First-principles data

Task: estimate the dielectric-dependent r2SCAN hybrid on r2SCAN geometries result for vanadium on the silicon sublattice at the Si-core 90° Shockley partial dislocation in cubic SiC (carborundum) (F-43m) (Burgers vector 1/6⟨112⟩, line along ⟨110⟩, glide plane (111), core structure: glide set, with the double-period reconstruction, one defect per 12.3 Å of line) (remark: the same calculation in r2SCAN missed its lab check in Si).
Answer: defect–dislocation binding energy at midgap EF, q = 0 at the core and q = +1 in the bulk, positive for attraction 0.86 eV

Task: estimate the HSE06 on r2SCAN geometries result for Bi_P at the In core of the 90° Shockley partial dislocation in cubic InP (indium(III) phosphide) (F-43m) (Burgers vector 1/6⟨112⟩, line along ⟨110⟩, glide plane (111), core structure: glide set, with the double-period reconstruction, one defect per 16.7 Å of line) (remark: the same calculation in r2SCAN missed its lab check in Si; the core shifts or is rebuilt, so it depends on the defects' spacing; includes the potential of a charged line, which depends on the cell).
Answer: binding energy to the dislocation (positive = attractive) at a Fermi level 0.82 eV above the VBM 1.06 eV and binding energy to the dislocation (positive = attractive) at a Fermi level 1.35 eV above the VBM 0.71 eV

Q: What does dielectric-dependent r2SCAN hybrid on r2SCAN geometries give for Si-site Cu impurity at the 90-degree Shockley partial dislocation in cubic Si (elemental silicon) (Fd-3m) (Burgers vector 1/6⟨112⟩, line along ⟨110⟩, glide plane (111), core structure: glide set, with the double-period reconstruction, one defect per 15.4 Å of line) (remark: the same calculation in r2SCAN missed its lab check)?
A: The binding energy to the dislocation in charge state -1 (positive = attractive) is 1.45 eV.

Task: estimate the PBEsol result for vanadium replacing aluminum at the 60-degree (1/2)⟨110⟩ dislocation in cubic Al (aluminium) (Fm-3m) (b = 1/2⟨110⟩, ξ ∥ ⟨110⟩, (111) glide plane, defect repeated periodically every 8.5 Å along the line) (remark: the same calculation in r2SCAN missed its lab check).
Answer: Eb to the dislocation, positive if attractive 0.03 eV

Q: What does r2SCAN give for substitutional Cd on the Al site at a pure-screw threading dislocation (b = c) in hexagonal AlN (aluminium nitride) (P63mc) ([0001] Burgers vector, [0001] line, energetically preferred core among those found, defect–defect distance along the line 10.0 Å) (remark: this method missed its lab check in Si)?
A: The binding energy to the dislocation (positive = attractive) at a Fermi level 1.18 eV above the VBM is 3.28 eV and the binding energy to the dislocation (positive = attractive) at a Fermi level 3.33 eV above the VBM is 2.84 eV.

Q: What does r2SCAN give for B on Al's site at the As core of the 90° Shockley partial in AlAs (F-43m) (Burgers vector 1/6⟨112⟩, line along ⟨110⟩, glide plane (111), core structure: glide set, with the double-period reconstruction, one defect per 16.1 Å of line) (remark: this method missed its lab check in Si)?
A: The binding energy to the dislocation in charge state 0 (positive = attractive) is 0.46 eV.

Q: What does r2SCAN give for P_As at the Ga core of the 30° Shockley partial dislocation in cubic GaAs (gallium(III) arsenide) (F-43m) (Burgers vector 1/6⟨112⟩, line along ⟨110⟩, glide plane (111), core structure: glide set, with its core atoms paired along the line, one defect per 16.0 Å of line) (remark: this method missed its lab check in Si)?
A: The binding energy to the dislocation in charge state 0 (positive = attractive) is 0.07 eV.

Q: What does r2SCAN on PBEsol geometries give for interstitial boron atom at the 71° 1/2⟨111⟩ dislocation (mixed character) in cubic Ta (tantalum metal) (Im-3m) (b = 1/2⟨111⟩, ξ ∥ ⟨111⟩, (110) glide plane, defect repeated periodically every 8.5 Å along the line) (remark: this method missed its lab check)?
A: The Eb to the dislocation, positive if attractive is 0.98 eV.

Task: estimate the r2SCAN on PBEsol geometries result for substitutional V on the Nb site at the 1/2⟨111⟩ screw dislocation in cubic Nb (niobium metal) (Im-3m) (slip vector 1/2⟨111⟩, line sense along ⟨111⟩, one defect per 8.5 Å of dislocation length) (remark: this method missed its lab check in other metals; relaxed with another moment than this method's).
Answer: Eb to the dislocation, positive if attractive -0.02 eV

Task: estimate the HSE06 on r2SCAN geometries result for vacancy on the Zn sublattice at a threading edge dislocation (Burgers vector a) of hexagonal ZnO (zinc(II) oxide) (P63mc) (Burgers vector 1/3⟨11-20⟩, line along [0001], glide plane (1-100), core structure: 8 ring, one defect per 10.4 Å of line) (remark: the same calculation in r2SCAN missed its lab check in Si; the core shifts or is rebuilt, so it depends on the defects' spacing).
Answer: defect–dislocation binding energy at midgap EF, q = -1 at the core and q = -2 in the bulk, positive for attraction 2.47 eV, binding energy to the dislocation in charge state 0 (positive = attractive) 2.71 eV, binding energy to the dislocation in charge state -1 (positive = attractive) 2.83 eV and binding energy to the dislocation in charge state -2 (positive = attractive) 2.18 eV

Q: What does r2SCAN on PBEsol geometries give for Pd at an Ru lattice site, (0001)⟨11-20⟩ edge dislocation, in hexagonal Ru (ruthenium metal) (P63/mmc) (b = 1/3⟨11-20⟩, line direction ⟨1-100⟩, slip plane (0001), one defect per 9.3 Å of dislocation line) (remark: this method missed its lab check in other metals)?
A: The Eb to the dislocation, positive if attractive is 0.88 eV.

Task: estimate the HSE06 on r2SCAN geometries result for F interstitial at the Al-core 30° Shockley partial dislocation in cubic AlP (aluminium phosphide) (F-43m) (Burgers vector 1/6⟨112⟩, line along ⟨110⟩, glide plane (111), core structure: glide set, with its core atoms paired along the line, one defect per 15.5 Å of line) (remark: the same calculation in r2SCAN missed its lab check in Si; includes the potential of a charged line, which depends on the cell).
Answer: binding energy to the dislocation (positive = attractive) at a Fermi level 1.21 eV above the VBM 0.19 eV and binding energy to the dislocation (positive = attractive) at a Fermi level 2.28 eV above the VBM 0.19 eV

Q: What does dielectric-dependent r2SCAN hybrid on r2SCAN geometries give for O_Sb at the Ga core of the 90° Shockley partial dislocation in cubic GaSb (gallium(III) antimonide) (F-43m) (Burgers vector 1/6⟨112⟩, line along ⟨110⟩, glide plane (111), core structure: glide set, with the double-period reconstruction, one defect per 17.3 Å of line) (remark: the same calculation in r2SCAN missed its lab check in Si; includes the potential of a charged line, which depends on the cell; an electronic state is unsure)?
A: The defect–dislocation binding energy at midgap EF, q = +1 at the core and q = -1 in the bulk, positive for attraction is 1.09 eV.

Task: estimate the r2SCAN result for Fe on B's site at the B core of the 90° Shockley partial in BAs (F-43m) (Burgers vector 1/6⟨112⟩, line along ⟨110⟩, glide plane (111), core structure: glide set, with the double-period reconstruction, one defect per 13.5 Å of line) (remark: this method missed its lab check in Si; the clean dislocation would itself be charged).
Answer: defect–dislocation binding energy at midgap EF, q = 0 at the core and q = -1 in the bulk, positive for attraction 1.36 eV

Q: What does r2SCAN give for substitutional Cd on the Ga site at a pure-edge threading dislocation (b = a) in hexagonal GaN (gallium(III) nitride) (P63mc) (Burgers vector 1/3⟨11-20⟩, line along [0001], glide plane (1-100), core structure: 8 ring, one defect per 10.4 Å of line) (remark: this method missed its lab check in Si; the clean core has a lower form, which was corrected for)?
A: The binding energy to the dislocation in charge state -1 (positive = attractive) is 2.00 eV and the binding energy to the dislocation in charge state 0 (positive = attractive) is 2.50 eV.

Q: What does HSE06 on r2SCAN geometries give for Bi dopant at an Ge lattice site, 1/2⟨110⟩{001} Lomer edge dislocation, in cubic Ge (germanium) (Fd-3m) (Burgers vector 1/2⟨110⟩, line along ⟨110⟩, glide plane (001), core structure: 5/7 ring, one defect per 16.1 Å of line) (remark: the same calculation in r2SCAN missed its lab check in Si; an electronic state is unsure; the crystal between the cell's cores is strongly sheared)?
A: The binding energy to the dislocation (positive = attractive) at a Fermi level 0.05 eV above the VBM is 0.70 eV and the binding energy to the dislocation (positive = attractive) at a Fermi level 0.14 eV above the VBM is 0.70 eV.

Task: estimate the r2SCAN result for Si_Ga at the P core of the 30° Shockley partial dislocation in cubic GaP (gallium(III) phosphide) (F-43m) (Burgers vector 1/6⟨112⟩, line along ⟨110⟩, glide plane (111), core structure: glide set, with its core atoms paired along the line, one defect per 15.4 Å of line) (remark: this method missed its lab check in Si; the core shifts or is rebuilt, so it depends on the defects' spacing; includes the potential of a charged line, which depends on the cell).
Answer: defect–dislocation binding energy at midgap EF, q = -1 at the core and q = +1 in the bulk, positive for attraction 0.54 eV and binding energy to the dislocation in charge state +1 (positive = attractive) 0.08 eV

Q: What does dielectric-dependent r2SCAN hybrid on r2SCAN geometries give for H interstitial at the Zn-core 30° Shockley partial dislocation in cubic ZnTe (zinc telluride) (F-43m) (Burgers vector 1/6⟨112⟩, line along ⟨110⟩, glide plane (111), core structure: glide set, unreconstructed, one defect per 17.3 Å of line) (remark: the same calculation in r2SCAN missed its lab check in Si; includes the potential of a charged line, which depends on the cell)?
A: The defect–dislocation binding energy at midgap EF, q = -1 at the core and q = +1 in the bulk, positive for attraction is 2.17 eV.

Q: What does dielectric-dependent r2SCAN hybrid on r2SCAN geometries give for Au_Al substitutional defect at a 90° Shockley partial with Al core in cubic AlSb (aluminium antimonide) (F-43m) (Burgers vector 1/6⟨112⟩, line along ⟨110⟩, glide plane (111), core structure: glide set, with the double-period reconstruction, one defect per 17.5 Å of line) (remark: the same calculation in r2SCAN missed its lab check in Si)?
A: The defect–dislocation binding energy at midgap EF, q = 0 at the core and q = -2 in the bulk, positive for attraction is 1.09 eV.

Q: What does PBEsol give for substitutional Ar (W site) at the mixed-character 1/2⟨111⟩ dislocation with 71° between line and Burgers vector in cubic W (wolfram) (Im-3m) (b = 1/2⟨111⟩, ξ ∥ ⟨111⟩, (110) glide plane, defect repeated periodically every 8.2 Å along the line) (remark: the same calculation in r2SCAN missed its lab check)?
A: The Eb to the dislocation, positive if attractive is 2.31 eV.

Task: estimate the PBEsol result for V on Au's site at the 1/2⟨110⟩ 60° dislocation in Au (Fm-3m) (Burgers vector 1/2⟨110⟩, line along ⟨110⟩, glide plane (111), one defect per 8.7 Å of line) (remark: the same calculation in r2SCAN missed its lab check in other metals; only the best place tried, as it's hardly bound or is repelled).
Answer: Eb to the dislocation, positive if attractive 0.01 eV

Q: What does dielectric-dependent r2SCAN hybrid on r2SCAN geometries give for Li interstitial at the 30° Shockley partial dislocation in cubic C (carbon) (Fd-3m) (Burgers vector 1/6⟨112⟩, line along ⟨110⟩, glide plane (111), core structure: glide set, with its core atoms paired along the line, one defect per 10.1 Å of line) (remark: the same calculation in r2SCAN missed its lab check in Si)?
A: The binding energy to the dislocation in charge state +1 (positive = attractive) is 2.81 eV.